Compound, Space group, System, Method, Result
Nb5Si3, P63/mcm, -, OFR2, density of electronic states g(E) within roughly 0.4 eV on either side of the Fermi level 0.704 states/eV per atom
Ca2MgAg3, P-3m1, "(10-10) surface plane, 8.7 Å slab", PBEsol, vacuum work function 3.26 eV